{"compound": "spinel In2O4Zn", "space_group": "Fd-3m", "method": "HSE06", "remark": "or more", "minimum vertical separation between the two lowest conduction bands near the CBM (HSE06) [eV]": 3}
{"compound": "monoclinic ordered In0.75Al0.25N", "space_group": "Cm", "method": "HSE06", "remark": "or more", "minimum vertical separation between the two lowest conduction bands near the CBM (HSE06) [eV]": 3}